FeBC(10-10) (space group P6_3mc), 9.4 Å film by PBE => average nearest-neighbor distance ⟨dNN⟩ 1.742 Å, z_max − z_min of the slab's atomic positions 8.632 Å, minimum distance between any two atoms 1.504 Å